Computed values

| Crystal | Space group | Case | Functional | Lowest optical phonon at the zone centre (negative if imaginary) [cm⁻¹] |
|---|---|---|---|---|
| Sn2SSe | P4/mmm | +0.8% uniaxial strain along [100] | DFT-PBE | -98.15 |
| AsGa$_{2}$InP$_{2}$ | P3m1 | at 2 GPa | DFT-r2SCAN | 49.60 |
| zinc-blende GaAs | F-43m | -1.5% biaxial strain in the (001) plane | MACE-MPA-0 (machine-learned potential) | 250.6 |
| ordered Sc$_{0.5}$Ga$_{0.5}$N | P4/mmm | - | MACE-MPA-0 (machine-learned potential) | -46.73 |